At the rev-vdW-DF2//r2SCAN+rVV10 level, the reaction [C5H7O2]* + Ru(cymene)(chd) → [C5H7O2]Ru(cymene)* + chd (Ru(cymene)(chd) = (1,3-cyclohexadiene)(p-cymene)ruthenium) at a full inhibitor layer of acetylacetone (enol) (bound by Hacac → C5H7O2* + ½ H2; 2.5 per nm²), less one molecule per cell, on pristine Ru(0001) (1.57 nm² supercell) (remark: not checked against measurements; a spectator ligand has slipped on or left its metal; other bonds change too) shows an overall energy change of reaction from isolated reactants to isolated products of 0.33 eV.
According to RPBE//rev-vdW-DF2, *CH₃CC(O)CCHCHC + *O → *CH₂CC(O)CCHCHC + *OH on Ir(111) (remark: not checked against measurements) has a ΔrE for separately adsorbed species of -0.09 eV.
According to r2SCAN+rVV10//rev-vdW-DF2, *Mo(CH₂CHCH₂)₂ + *H → *Mo(CH₂CHCH₂) + *CH₃CHCH₂ on Mo(110) (remark: this method puts whole depositions too far uphill) has a ΔrE for separately adsorbed species of 1.13 eV.
According to r2SCAN+rVV10, the reaction O-[C8H11O2Si]* + MoCl5 → O-MoCl4* + [C8H11O2Si]Cl at a full inhibitor layer of trimethoxy(phenyl)silane (bound by SiPh(OMe)3 + H* → SiC8H11O2* + CH4O; 2.1 per nm²) on amorphous SiO₂ with 4.1 OH/nm² (1.45 nm² supercell) (remark: not checked against measurements; one patch of a glass that a learned potential made; the slab has a lower form) has an adsorbed-product state energy with respect to the isolated reactants of -0.48 eV and an overall energy change of reaction from isolated reactants to isolated products of 0.41 eV.